Computed values

trigonal V<sub>5</sub>ZrCN<sub>5</sub> (P3m1) by PET-MAD-S 1.6 (machine-learned potential) -> average volume per atom 9.1 Å³ per atom
tetragonal cadmium monoantimonide (P4/mmm), at the lattice parameters of InSb by SCAN (remark: doubtful) -> Fermi-surface average of v<sub>F</sub> 10.10 10⁵ m/s
trigonal ordered Cd<sub>0.5</sub>Zn<sub>0.5</sub>S<sub>0.75</sub>Se<sub>0.25</sub> (P3m1), (0001) biaxial strain, ε = +1.5% by r2SCAN+rVV10 -> strain energy per atom 3.506 meV atom⁻¹, average in-plane stress (tensile positive) 1.606 GPa
rock-salt barium monosulfide, (001) biaxial strain, ε = +0.5% by r2SCAN meta-GGA (remark: doubtful) -> CBM effective mass 0.44 m_e